Simulation summary

Within r2SCAN+rVV10, wurtzite Al0.67Sc0.33N co-doped with Be on 8.33% of cation sites and O on 8.33% of anion sites (stress-free, one quasi-random Al28Sc16Be4N44O4 cell, uniform polarization reversal through the layered hexagonal structure) is found to have an anion switching displacement relative to the cations (mean) of 1.008 Å and an effective charge per anion over the polarization reversal path of -2.91 e.
Within r2SCAN+rVV10, wurtzite AlN with Zn on 16.7% of the cation sites and Ti on 16.7% of the cation sites ((0001) film at +1% biaxial strain, one quasi-random Al32Zn8Ti8N48 cell) is found to have a (Z*11 + Z*22)/2 of N, mean, with axis 3 along c of -2.68 e and a mean Born effective charge of nitrogen parallel to the c axis of -2.87 e.
the OH⁺ + SiF + 2e⁻ fragmentation channel of gas-phase SiF(OH) under electron impact was studied in r2SCAN-D4//ωB97X-D3(BJ) (remark: not checked against measurements), where its thermodynamic threshold energy at 0 K equals 18.35 eV.
Within B2GP-PLYP-D3(BJ)//ωB97X-D3(BJ), the gas-phase dissociation PCl2(NHtBu) → PCl(NHtBu) + Cl (remark: not checked against measurements) is found to have a ΔE_diss(0 K) of 3.40 eV.
Within LDA, AlN (wurtzite), Ca content 8.33% and Si content 8.33% of cation sites ((0001) film at +2% biaxial strain, one quasi-random Al40Ca4Si4N48 cell, lowest unconstrained path found for polarization reversal in 48 formula units) (remark: not checked against measurements) is found to have a polarization reversal barrier of 71.9 meV per formula unit.
Hf3Si2 (P4/mbm) was studied in r2SCAN+rVV10//rev-vdW-DF2, where its E_form equals -0.86 eV/atom.
The reaction Ru(tmm)(CO)3 → C7H5O3Ru* + H* (by C-H scission; Ru(tmm)(CO)3 = tricarbonyl(trimethylenemethane)ruthenium) at a full inhibitor layer of methanesulfonic acid (bound by MeSO3H → CH3SO3* + ½ H2; 5.7 per nm²) on clean (0001) facet of Ru (1.57 nm² cell, gas at 10 Pa) was studied in transition-state theory on rev-vdW-DF2//r2SCAN+rVV10 (remark: not checked against measurements; a higher saddle may lie on the way; an inhibitor lifts off the surface, over an unknown barrier; assumes that the H is carried off; includes a rearrangement of the surface; the inhibitors move aside, over an unknown barrier; with estimated vibrations), where its log10 of the net turnover frequency in s⁻¹ at 150 °C, neglecting competing reactions equals -28.4, its log10 of the net turnover frequency in s⁻¹ at 250 °C, neglecting competing reactions equals -23.2 and its log10 of the net turnover frequency in s⁻¹ at 350 °C, neglecting competing reactions equals -19.6.
Within r2SCAN+rVV10, the reaction Hf(OCH3)2* + F* + Si(CH3)3(OCH3)(g) → Hf(OCH3)3* + SiF(CH3)3(g) at a top Hf atom (originally bonded to already come out onto the surface, 6.3 Å from its site, and has 6 F) on surface-fluorinated monoclinic HfO2(-111) (F coverage: 18.3 atoms/nm²) (in a rebuilt form of the surface, 1.31 nm² cell) (remark: not checked against measurements; includes a rearrangement of the surface; the surface has many rebuilt forms, and lower ones may exist; the surface is metastable, as it has a lower form) is found to have a reaction energy of the ligand's uptake of -0.33 eV.
Within ωB97M-V//ωB97X-D3(BJ), the dissociation of gas-phase AsOF⁺ into AsF⁺ and O (remark: not checked against measurements) is found to have a 0 K dissociation energy of 3.46 eV.
Within r2SCAN + Landauer transport, O on an interstitial site of the asymmetric 48.9° Σ51 grain boundary (1 -4 0)/(-10 -2 7) in bcc Mo (site ranked 3 of 121 from the most stable by a learned potential, 0.81 solute atoms per nm²) (remark: this method missed its lab check on pure metals' clean boundaries; the solute changed the boundary's structure) is found to have a RA_doped − RA_clean of 0.073 fΩ m², a specific resistance (resistance × area) of 1.09 fΩ m², an average reflection probability R for electrons incident from the (1 -4 0) grain of 58.0 %, an average reflection probability R for electrons incident from the (-10 -2 7) grain of 55.9 % and a Landauer conductance per unit area of 0.5218 ×10¹⁵ S/m².
gaseous SnH(SiH3)⁻ (doublet, anion of: hydrido(silyl)tin) was studied in ωB97X-D3(BJ), where its Hirshfeld charge on Sn equals -0.43 e, its Hirshfeld partial charge on the terminal hydrogen bound to the central tin equals -0.18 e, its net Hirshfeld charge of the SiH3 fragment equals -0.39 e, its integrated spin density on the Sn atom (Hirshfeld partitioning) equals 0.85, its Hirshfeld spin on the terminal H bound directly to the central Sn equals 0.02 and its Hirshfeld spin on the silyl ligand equals 0.13.
A defect pair of H in an interstitial position and C substituting for O in monoclinic HfO2 (P21/c) (charge +3, on the O site with 3 Hf at 2.04 to 2.14 Å) was studied in r²SCAN, where its 2-atom average of the O net atomic charge (Bader) at 1.9 Å from the defect center equals -1.24 e, its q_Bader(Hf) for one atom 2.4 Å from the defect center equals 2.57 e, its q_Bader(O) for one atom 2.4 Å from the defect center equals -1.36 e, its q_Bader(Hf) for one atom 2.5 Å from the defect center equals 2.62 e, its q_Bader(O) for one atom 2.5 Å from the defect center equals -1.30 e and its q_Bader(Hf) for one atom 2.6 Å from the defect center equals 2.60 e.
Within HSE06 ΔSCF on r2SCAN+rVV10 geometries, a surface Ti atom (bonded to 5 O; 2.7 Å below the surface's top heavy atom; one of 3 alike) of chlorinated rutile TiO2(110), with 2.6 terminal Cl and 2.6 bridging Cl per nm² (remark: its lab check passed, but had no case like this; its calibration, in a metal, may not carry over; less sure for a transition metal in a compound) is found to have a binding energy Eb of the titanium 2p3/2 level with respect to the vacuum level on a scale anchored to one measured peak of 464.44 eV.
Within ωB97M-V//ωB97X-D3(BJ), the gas-phase dissociation MoO2Cl(OiPr) → MoOCl(OiPr) + O (remark: not checked against measurements) is found to have a ΔE_diss(0 K) of 6.05 eV.
Within LAK on r2SCAN geometries, a Ga atom (bonded to 4 O; to 5 O without the defect; 2.88 Å from the defect) at interstitial H (charge +1; as a hydroxyl; nearest metals Zn at 2.5 Å, Zn at 2.5 Å, In at 2.8 Å, In at 2.8 Å and Ga at 2.9 Å) in InGaZnO4 (amorphous, low density, 5.24 g/cm³) (remark: such values missed their lab check; a learned potential made the glass; includes a lasting rearrangement of the glass) is found to have a quadrupole interaction constant C_Q of the ⁷¹Ga nucleus of -22.4 MHz.
AlN (wurtzite), Mg content 16.7% and Ta content 8.33% of cation sites ((0001) film at +1% biaxial strain, one quasi-random Al36Mg8Ta4N48 cell, single domain) was studied in GGA-PBEsol (remark: not checked against measurements), where its C11 equals 303 GPa, its C12 equals 120 GPa, its C13 equals 110 GPa, its C33 equals 231 GPa and its C44 equals 99 GPa.
an α-In2Se3-type monolayer of In2S3 in its polar form (the polar form is taken with its fourfold metal below and sixfold above, in an applied vertical field D/ε0, positive upward, atoms held fixed, steps are vacuum above minus below, without the applied field's own drop) was studied in LDA (remark: not checked against measurements), where its potential step at an applied field of 2 V/nm equals 28.5 mV.
Within HSE06 on r2SCAN geometries, an O vacancy (charge +1; the missing O was bonded to 1 Ga and 2 Zn; nearest metals Zn at 1.6 Å, Ga at 1.8 Å, Zn at 2.4 Å, Ga at 3.2 Å and Zn at 3.4 Å) in amorphous gallium zinc oxide with an atomic Ga:Zn ratio of 1:2 (remark: not checked against measurements; a learned potential made the glass; this form is never the stable one in HSE06) is found to have a root-mean-square width of the entire electron spin resonance spectrum arising from indium, gallium and hydrogen hyperfine interactions of 56.5 mT, an RMS field spread σB of the whole In, Ga and H EPR hyperfine pattern about its center of gravity (largest single-nucleus contribution excluded) of 1.0 mT and a spin-density participation ratio normalised to a cell of about 160 atoms of 0.045.
gaseous SF3 (name: sulfur trifluoride) was studied in binary-encounter-Bethe (BEB) theory on Hartree-Fock orbitals with an ωB97M-V threshold (remark: not checked against measurements), where its total electron ionization cross section at 12 eV equals 0.0306 Å², its total electron ionization cross section at 15 eV equals 0.170 Å², its total electron ionization cross section at 20 eV equals 0.650 Å², its total electron ionization cross section at 30 eV equals 2.25 Å², its total electron ionization cross section at 50 eV equals 4.20 Å² and its total electron ionization cross section at 70 eV equals 5.06 Å².
Within harmonic transition-state theory on r2SCAN+rVV10//rev-vdW-DF2, the reaction SiHBr3* → SiBr3* + H* on Si-terminated TaSi2(10-12) (remark: the same calculation in rev-vdW-DF2 missed its lab check on barriers; the saddle is mainly another motion than the bond's breaking) is found to have a log10 of the forward rate coefficient in s⁻¹ at 200 °C of 11.9, a log10 of the forward rate coefficient in s⁻¹ at 300 °C of 12.0, a log10 of the forward rate coefficient in s⁻¹ at 400 °C of 12.0, a common logarithm of the rate constant of the back reaction in s⁻¹ per site, at 300 °C and unit coverages of 3.0 and a reactive sticking coefficient at 300 °C (log10) of -0.9.
the reaction Al(CH3CH(CH2)CH3)(dmap)* → Al(dmap)* + CH3CH(CH2)CH3* on Al-terminated θ-CuAl2(001) (dmap: 1-dimethylamino-2-propoxide) was studied in rev-vdW-DF2 (remark: this method missed its lab check), where its activation energy from the adsorbed reactant equals 0.63 eV.
Ge–Ge scission by HF in aqueous media (germanium modeled as the Ge(GeH3)F2–GeH3 cluster) (3 further explicit waters, etchant at 1 mol/L, direct path with no adduct) was studied in ωB97M-V/SMD//B3LYP-D4 (remark: this method missed its lab check; the change with temperature is unreliable; ωB97M-V's barriers for Ge and SiGe are far above those from measured etch rates), where its Gibbs free energy barrier at 80 °C (largest rise from the reactants or any preceding minimum) equals 155.1 kJ mol⁻¹ and its log10 of the pseudo-first-order Eyring rate constant per bond in s⁻¹ at 80 °C and 1 mol/L etchant equals -10.1.
Within r2SCAN-D4//ωB97X-D3(BJ), the gas-phase dissociative electron attachment e⁻ + InMe2(NHtBu) → InMe2 + NHtBu⁻ (remark: not checked against measurements) is found to have a thermodynamic threshold energy at 0 K of 2.13 eV.
Within HSE06, Fe substituting for Ge in ordered Ge0.25Si0.75 (P-4m2) (an ordered alloy) (remark: this method missed its lab check on levels) is found to have a zero-phonon line (ZPL) for hole capture at q = -1 of 0.60 eV, a relaxation energy E_rel (hole capture, initial charge -1) of 0.04 eV, a luminescence peak if a centre of charge -1 captures a hole radiatively of 0.57 eV and a 300 K emission peak width (FWHM) for capture of a VBM hole by the -1 charge state of 0.10 eV.